Computed values

When a surface Ti atom (bonded to F and 4 O, and to O of the adsorbate; 1.8 Å below the adsorbate-free surface's top heavy atom) beside reacted MoO2Cl2 (turned into Cl2FMoO2 (with F from the slab, on F and Ti)) on fluorinated anatase TiO2 (101) with 5.2 terminal F per nm² plus 5.2 bridging F per nm² (surface concentration Γ = 0.86 nm⁻²) is calculated with HSE06 ΔSCF on r2SCAN+rVV10 geometries (remark: its lab check passed, but had no case like this; its calibration, in a metal, may not carry over; other products may be lower; less sure, as electrons probably drifted into a level that the hole pulls down; functionals disagree widely; less sure for a transition metal in a compound), the Ti 2p3/2 BE (vs. E_vac of the adsorbate-free surface, one-point calibration to experiment) is 465.88 eV.

When the O atom (of those within 4 Å) whose 1s level changes most at an O vacancy (charge 0) in a-Ga-Zn-O (cation ratio Ga:Zn = 2:1) is calculated with r2SCAN with half a core hole (remark: such values missed their lab check; a learned potential made the glass; some sites include a lasting rearrangement of the glass), the O K-edge NEXAFS centroid shift scatter (1σ, N = 32 sites) is 0.20 eV, the O K-edge absorption centroid shift relative to the same atom without the defect, averaged over the 11 sites coordinated by 2 Ga and 1 Zn is 0.03 eV, the ΔE_centroid(O K-edge), defect minus pristine at the same atom, mean of 13 sites bonded to 3 Ga is -0.05 eV and the O K-edge absorption centroid shift relative to the same atom without the defect, averaged over the 3 sites coordinated by 1 Ga and 3 Zn is -0.34 eV.

We ran rev-vdW-DF2 on MoBr4 adsorbed on the H-precovered (7.3 nm⁻²), Si-terminated (112) surface of tetragonal MoSi2 (surface cell area 1.24 nm²) (remark: this method missed its lab check on clean surfaces; the surface itself rearranges; the layer rearranges into a higher form than its reference, and a lower one may exist) and found that its surface binding energy of the adsorbate, Eb (negative if bound) is -1.87 eV.

We ran PBEsol on r2SCAN geometries on Y migration by the vacancy mechanism in Ni2Al3 (space group P-3m1) (on Al's site, paired with a vacancy of Al) (remark: not checked against measurements; activation energies built on it missed their lab check) and found that its in-plane migration barrier, (001) plane is 2.50 eV, its upper limit on the migration energy for diffusion in all three dimensions is 2.85 eV and its E_saddle,max (solute hops) − E_min (solute–vacancy pair) is 2.50 eV.

We ran r²SCAN on silicon-doped AlAs (F-43m) with a dopant concentration of 6.8×10²⁰ atoms/cm³ (3.12% of the aluminum replaced) (neutral dopants in a periodic supercell, undoped r2SCAN lattice parameters, without SOC) (remark: the same calculation in HSE06 missed its lab check) and found that its calculated shift in band-gap energy when the undoped host is given as many electrons, balanced by a uniform positive background charge is -0.010 eV, its optical effective mass of the undoped host with the same number of electrons added in a jellium background is 0.408 m_e and its unscreened free-carrier plasma energy of the undoped crystal with as many electrons and a uniform neutralising background is 1.52 eV.

We ran PBEsol on HSE06 geometries on Na on Mg's site next to a vacancy of Mg in MgO (space group Fm-3m) (charge -1, spin 1, about C2v symmetry, nucleus: Mg with 6 O at 2.02 to 2.17 Å, 2.17 Å from the atom with the most spin, mean of 2 alike) (remark: the isotropic part lacks core polarization) and found that its ²⁵Mg Fermi contact term a_iso is 1.45 MHz and its anisotropic ²⁵Mg hyperfine coupling constant b (A∥ = a + 2b) is -0.32 MHz.

When gaseous ZrH3 (name: zirconium trihydride) is calculated with CCSD(T)//ωB97X-D3(BJ) (remark: a ground state's spin is unsure), the EA (adiabatic) is 0.71 eV.

We ran PBEsol ΔSCF on r2SCAN+rVV10 geometries on a Ru atom (in ORu; bonded to O, and to 2 Ta of the surface) of reacted RuO4 (split into ORu (on Ta) and 3 × O (on Ta)) on clean Ta(110) (surface concentration Γ = 0.81 nm⁻²) (remark: its lab check passed, but had no case like this; its calibration, in a metal, may not carry over; other products may be lower; less sure for a transition metal in a compound) and found that its EB(Ru 3d5/2) (EF = 0, calibrated to one experimental line) is 279.03 eV.